First-principles data

CsRbK2Sr4Bi4 (I4mm), -0.8% biaxial strain in the (001) plane by GLLB-SC -> electron effective mass 0.21 electron masses
MnNiS2O8 (P-3m1) by HSE12s -> magnetic moment 0.58 μB per atom
Nb$_{3}$VSe$_{10}$ (niobium vanadium selenide) (Pm) by PET-MAD-S 1.6+D3(BJ) (machine-learned potential) -> volume 26.6 Å³ per atom
CoMn$_{2}$TiO$_{6}$ (cobalt manganese titanium oxide) (R3) by hybrid DFT (HSE06) -> volume 10.2 Å³ per atom
C$_{6}$H$_{4}$N$_{2}$Se (P2$_{1}$/c) by HSE06+D3(BJ) -> theoretical band gap 4.37 eV
SbScO3 (R3m) by DFT (PBEsol) -> formation energy -2.47 eV per atom
Li$_{5}$HF$_{4}$ (R$\bar{3}$m) by HSE06+BSE -> binding energy of the lowest direct exciton 1.824 eV, energy of the lowest bright exciton 5.269 eV, refractive index at 589 nm with excitons 1.607
TiSiC$_{2}$ (Pmm2), same cell size and shape as PbSiC$_{2}$ by r²SCAN+rVV10 -> mean distance to the nearest neighbour 1.808 Å, mean distance from the Ti site to its 4 nearest neighbours 2.392 Å